Simulation summary

- (Si2Ga)≡N• dangling bond near the Si₃N₄/polar Al₀.₂₅Ga₀.₇₅N interfaces, 1.5 Å into the amorphous Si3N4 from interface 1, the metal face, (0001), of Al0.25Ga0.75N against Si3N4, total charge 0, reaction: N-H + H′2 → N-H′ + HH′: r2SCAN+rVV10 + transition-state theory with a kT/h prefactor (remark: one path at one site in one model; not checked against measurements) base-10 logarithm of the zero-point-corrected forward rate in s⁻¹ at 125 °C -4.5, base-10 logarithm of the zero-point-corrected forward rate in s⁻¹ at 400 °C 2.9, log10 k_−1 (k_−1 in s⁻¹, reverse step, ZPE-corrected) at 125 °C -4.5, log10 k_−1 (k_−1 in s⁻¹, reverse step, ZPE-corrected) at 400 °C 2.9
- homogeneous gas-phase silylation step HfF₄ + SiHCl₃ → Hf(SiCl₃)F₃ + HF: transition-state theory with Eckart tunneling on PW6B95-D3(BJ)//ωB97X-D3(BJ) (remark: not checked against measurements) log₁₀ of the second-order rate constant (cm³ molecule⁻¹ s⁻¹) in the infinite-pressure limit at 100 °C -41.2, log₁₀ of the second-order rate constant (cm³ molecule⁻¹ s⁻¹) in the infinite-pressure limit at 200 °C -35.5, log₁₀ of the second-order rate constant (cm³ molecule⁻¹ s⁻¹) in the infinite-pressure limit at 300 °C -31.7, log₁₀ of the second-order rate constant (cm³ molecule⁻¹ s⁻¹) in the infinite-pressure limit at 400 °C -29.1